When V3MoC4 (I4/mmm, No. 139) is calculated with LDA (remark: doubtful: it includes the strain energy of another functional's geometry), the formation enthalpy is -0.36 eV/atom.

We ran LDA on BaNa2HfSe4 (I-42m, No. 121) (remark: doubtful: it includes the strain energy of another functional's geometry) and found that its formation enthalpy is -1.48 eV/atom.

When Ti8AgPdZn2 (I4/mmm, No. 139) is calculated with HSE06 (remark: doubtful: it includes the strain energy of another functional's geometry), the formation enthalpy is -0.23 eV/atom.

We ran r2SCAN+rVV10 on Rh6NiCu (C2/m, No. 12) (remark: doubtful: it includes the strain energy of another functional's geometry) and found that its formation enthalpy is 0.03 eV/atom.